Calculated properties

Be3Cd2Si5P10 (No. 5) was studied in DFT (PBE), where its magnetic moment equals 0.00 μB/atom.

Within DFT (PBE), CoAl2CrO6 (R3) is found to have a magnetic moment of 0.30 μB/atom.

Within r²SCAN+U, SrMo2O4 (P21/m) is found to have a magnetic moment of 0.00 μB/atom.

RuOsP8 (No. 4) was studied in DFT (r2SCAN), where its magnetic moment equals 0.00 μB/atom.

Ca2C (No. 62) was studied in DFT (r2SCAN), where its magnetic moment equals 0.00 μB/atom.

SrZn2 (No. 131) was studied in DFT (r2SCAN), where its magnetic moment equals 0.00 μB/atom.

Within r²SCAN+rVV10, Mn4Rh3Te4 (No. 38) is found to have a magnetic moment of 1.56 μB/atom.

NbVCl6 (No. 162) was studied in r²SCAN+rVV10 (remark: the magnetic order is undecided), where its magnetic moment equals 0.00 μB/atom.